Simulation summary

formula; system; theory; remark; isotropic ¹⁷⁷Hf hyperfine coupling a [MHz]; axial ¹⁷⁷Hf hyperfine coupling b (A∥ = a + 2b) [MHz]
monoclinic hafnium oxide; tungsten–lutetium complex (WHf–LuHf), charge -1, spin 1, about C1 symmetry, nucleus: Hf with 7 O at 2.04 to 2.24 Å, 3.4 Å from the atom with the most spin; HSE06; "hardly checked against measurements for such a metal; the isotropic part lacks core polarization"; 5.26; 0.19